DFT results

BaGeAs₂O₈ in C2/m, #12, (001) in-plane biaxial strain of -3%, no out-of-plane cell relaxation by DFT-r2SCAN -> shortest distance from Ge to its first shell of neighbours 1.835 Å, longest distance from Ge to its first shell of neighbours 1.876 Å
GaPSe₄ in P4̄2c, #112, under 1 GPa by rVV10 -> lowest optical phonon at the zone centre (negative if imaginary) 45.19 cm⁻¹
CdIr₂Sn₂ in P3̄m1, #164, (0001)-plane biaxial strain: +2% by HISS -> volume 19.5 Å³/atom
Gd₂Cu₂GeSn in P6̄m2, #187 by DFT-PBEsol -> lowest optical phonon at the zone centre (negative if imaginary) -76.67 cm⁻¹
HfTiZr₆Pd₄ in I4mm, #107 by r2SCAN+SOC -> density of states within about 0.4 eV of the Fermi level 0.693 states/eV per atom, energy of mixing from HfZr3Pd2 and TiZr3Pd2 in the P4mm structure 3.647 meV/atom
MgSc₂GeO₆ in R3̄, #148 by PET-OMat-S (machine-learned potential) -> shear modulus (Hill average) 78.41 GPa, Young's modulus (Hill average) 196.3 GPa, elastic constant C11 284.1 GPa, elastic constant C12 110.1 GPa, elastic constant C13 51.06 GPa, elastic constant C33 218.2 GPa
SrHgSn in P63mc by DFT (LDA) -> density of states within about 0.2 eV of the Fermi level 0.122 states/eV per atom
MgHfPtPd in F4̄3m, #216 by TM (remark: doubtful: it includes the strain energy of another functional's geometry) -> formation energy -0.80 eV/atom
Pd₇PtIn₄ in P1̄, #2 by DFT-r2SCAN -> density of states within about 0.4 eV of the Fermi level 0.319 states/eV per atom, highest zone-centre vibration of the computed cell 192.7 cm⁻¹, energy of mixing from Pd2In and Pt2In in the C2/m structure 0.449 meV/atom
NbPd₂Pt in P4/mmm, #123 by DFT (LDA) -> formation energy -0.43 eV/atom
Be₅Zn in F4̄3m, #216 by DFT-PBEsol -> bulk modulus 120 GPa
K₂Ga₂S₂TeSe in Pm, #6 by DFT-r2SCAN -> mean electron effective mass 0.32 m_e
Li₄BaSb₂ in R3̄m, #166 by DFT-PBEsol -> lowest optical phonon at the zone centre (negative if imaginary) 61.54 cm⁻¹
CaScCu₂Pb₂ in P3̄m1, #164 by DFT-PBEsol (remark: without LO-TO splitting) -> highest zone-center phonon frequency 215 cm-1
Ba2Au4ZnGaIn2 in C222, +2% biaxial strain in the (001) plane, other dimensions held by MACE-MPA-0 (machine-learned potential) (remark: without LO-TO splitting) -> highest zone-center phonon frequency 125 cm-1
laitakarite (Bi4Se3) in R-3m, -3% uniaxial strain along [1-100] by r2SCAN+D3(BJ) -> mean transverse strain 1.299 %
Zr₄ZnSn in I422, #97 by PET-OMat-S (machine-learned potential) (remark: without LO-TO splitting) -> highest zone-center phonon frequency 226 cm-1
Cd₃Hg₂ZnS₆ in P3m1, #156 by DFT-r2SCAN -> hole mass (harmonic mean over directions) 0.306 m_e
KNa₂TlCl₄ in P2/m, #10 by SCAN (remark: doubtful: it includes the strain energy of another functional's geometry) -> formation energy -1.86 eV/atom
ordered In₀.₂₅Ga₀.₇₅P in Amm2, #38 by SevenNet-l3i5 (machine-learned potential) -> volume 23.6 Å³/atom
ZrZn5Ga in P4/mmm by SevenNet-0 (machine-learned potential) (remark: doubtful: it relaxed to a cell whose proportions differ from the given one's by over 8%) -> volume 17.7 Å³/atom
Li₂NaTaS₄ in P4̄2m, #111, (001)-plane biaxial strain: +1.5% by DFT-r2SCAN -> lattice constant a 6.176 Å, lattice constant c 6.853 Å, density 2.199 g/cm³, mean distance to the nearest neighbour 2.415 Å, shortest distance from Li to its first shell of neighbours 2.544 Å, longest distance from Li to its first shell of neighbours 2.544 Å
WTaMo₄ in Cmmm, #65 by DFT-HSE06 -> formation energy -0.11 eV/atom
In2Ga2STe2Se in Pm by rVV10 -> bulk modulus 26 GPa